Computed values

crystal; system; functional; remark; mean H-N ICOHP for added H bonded to 1 N [eV]; ⟨ICOBI⟩(H–N), added H, CN_N = 1
GaN(0001) (0.75 ML NH2 and 0.25 ML NH3 filling the Ga top sites) + 1.0 HF adsorbed per nm²; surface unit cell of 1.05 nm²; r2SCAN+rVV10; "from a provisional projection; the polar slab has an unscreened field"; -8.78; 0.90